Computed values

Formula & Space group & System & Functional & Remark & Result \\
\hline
Sr2PdSn3 & Fmmm & - & SevenNet-0 (machine-learned potential) & - & shear modulus (Hill average) 10.03 GPa; Young's modulus (Hill average) 27.78 GPa; Poisson's ratio (Hill average) 0.385 \\
Hg2AgBSe4 & I-4 & - & PBEsol & without LO-TO splitting & top optical phonon 541 cm-1 \\
Mo2NbSe4Te2 & Cm & 2D sheet, 2 ML & vdW-DF & - & work function 5.28 eV \\
pentavanadium octasulfide & C2/m & Re replacing S (site 1 of 3), 1/16 substitution & r2SCAN & doubtful & lattice constant a 11.18 Å; lattice constant b 7.018 Å; lattice constant c 7.921 Å; mean distance from the doped site to its 4 nearest neighbours 2.438 Å; change in volume per atom 1.660 % \\
SnPb5S3Se3 & Cm & - & PET-OMat-S (machine-learned potential) & - & volume 28.3 Å³/atom \\
Cu8Au (101) & I4/mmm & t_film = 9.9 Å & r2SCAN & - & surface energy 1.67 J/m2 \\
VBaS3 (110) & C2221 & t_film = 17.2 Å & MACE-MPA-0 (machine-learned potential) & - & surface energy 0.27 J/m2 \\
TaNb3V2C3 & P3m1 & neutral Ta vacancy, 36-atom cell & PBEsol & - & density of states within about 0.4 eV of the Fermi level 0.629 states/eV per atom \\